DFT results

DFT (PBEsol) gives rutile-phase TiO2 ((101)-oriented film under -2% biaxial strain, space group P21/c) (remark: not checked against measurements) a minimum Γ-point optical phonon wavenumber (24-atom cell, without LO/TO splitting) of 44 1/cm and a highest Γ-point optical phonon frequency (24-atom cell, without LO-TO splitting) of 826 1/cm.
DFT (PBEsol) gives anatase-phase TiO2 with 2 Y substituted for Ti and 2 H inserted interstitially in a cell of 8 formula units (energetically preferred among sampled configurations, mechanically free, P1 structure) (remark: not checked against measurements; the anatase cell is partly reconstructed) a minimum Γ-point optical phonon wavenumber (26-atom cell, without LO/TO splitting) of 44 1/cm and a highest Γ-point optical phonon frequency (26-atom cell, without LO-TO splitting) of 2821 1/cm.
DFT (PBEsol) predicts that perovskite SrHfO3 with 1 Sr replaced by La and 1 O by N in a supercell of 8 formula units (most stable of the arrangements considered, mechanically free, symmetry Pm) (remark: not checked against measurements) has a minimum Γ-point optical phonon wavenumber (40-atom cell, without LO/TO splitting) of 61 1/cm and a highest Γ-point optical phonon frequency (40-atom cell, without LO-TO splitting) of 826 1/cm.
DFT (PBEsol) gives SrSnO3 perovskite ((001)-oriented film under -2% biaxial strain, space group P21/m) (remark: not checked against measurements) a minimum Γ-point optical phonon wavenumber (20-atom cell, without LO/TO splitting) of 90 1/cm and a highest Γ-point optical phonon frequency (20-atom cell, without LO-TO splitting) of 745 1/cm.